Simulation summary

r2SCAN+rVV10 predicts that a short-circuited Ru(0001)/wurtzite AlN(0001)/Ru(0001) capacitor (8 cation planes thick, hcp Ru strained to fit the film, abrupt single-domain model, with 2/3 N added for each outermost cation at its top interface, polarized toward the top interface) (remark: not checked against measurements) has an out-of-plane electric field in the film (negative if it opposes the polarization) of -0.6 MV/cm.
PBEsol on r2SCAN+rVV10 geometries gives an MFM capacitor at V = 0 (film: Pca21 Hf₀.₅Zr₀.₅O₂ (001), both electrodes: RuO₂ (100) with O termination) (8 cation planes thick, ordered alloy, rutile RuO2 strained to fit the film, abrupt single-domain model, polarization counted from cubic fluorite, with 1/2 N added for each outermost cation at its top interface, polarized toward the top interface) (remark: not checked against measurements; sensitive to spin) an out-of-plane electric field in the film (negative if it opposes the polarization) of -1.7 MV/cm.
LDA on r2SCAN+rVV10 geometries gives an orthorhombic (Pca2_1) HfO₂(001) ferroelectric capacitor with W(110) electrodes at zero bias (8 cation planes thick, bcc W strained to fit the film, abrupt single-domain model, polarization counted from cubic fluorite, with 1/2 N added for each outermost cation at its top interface, polarized toward the top interface) (remark: not checked against measurements) an out-of-plane electric field in the film (negative if it opposes the polarization) of 1.1 MV/cm.
LDA on r2SCAN+rVV10 geometries gives an MFM capacitor at 0 V (ferroelectric: tetragonal P4mm PbZr₀.₅Ti₀.₅O₃ (001), both electrodes: Ir (001)) (16 cation planes thick, ending in (Zr,Ti)O2 below and PbO above, ordered alloy, fcc Ir strained to fit the film, abrupt single-domain model, polarized toward the top interface) (remark: not checked against measurements) an out-of-plane electric field in the film (negative if it opposes the polarization) of 0.6 MV/cm.
LDA on r2SCAN+rVV10 geometries predicts that an MFM capacitor at V = 0 (film: Pca21 Hf₀.₅Zr₀.₅O₂ (001), both electrodes: TiN (111) with Ti termination) (8 cation planes thick, ordered alloy, rock-salt TiN strained to fit the film, single domain, polarization counted from cubic fluorite, with Sn in place of all the outermost cations at its top interface, polarized toward the top interface) (remark: not checked against measurements; an interface reacted) has an out-of-plane electric field in the film (negative if it opposes the polarization) of 4.3 MV/cm.